First-principles data

monoclinic Ca2 N3 V1 [C2/c]; r2SCAN; net magnetization: 0.00 μ_B/atom